Calculated properties

Formula  Case  Method  Remark  Activation barrier from the separately adsorbed reactants [eV]
surface reaction CH3C(O)O(ads) + O(ads) → CH2C(O)O(ads) + OH(ads) on Mo(111)  -  optB88-vdW//rev-vdW-DF2  the same calculation in rev-vdW-DF2 missed its lab check  0.66
surface reaction CH3C(O)CHCCHC(ads) + O(ads) → CH2C(O)CHCCHC(ads) + OH(ads) on Ir(111)  -  RPBE//rev-vdW-DF2  the barrier may be too low, as DFT didn't follow the whole path  1.25
reaction Ru(EtCp)2* + H* → Ru(EtCp)* + EtCpH* on Ru(0001) precovered with 5.0 H per nm²  1.59 nm² cell, EtCpH: 1-ethylcyclopentadiene  RPBE//rev-vdW-DF2  the search may have missed a lower arrangement of the layer; only an estimate, as no saddle converged  2.19
surface reaction CH2C(CH)O(ads) + O(ads) → CH2C(C)O(ads) + OH(ads) on Rh(111)  -  rev-vdW-DF2  this method missed its lab check  1.31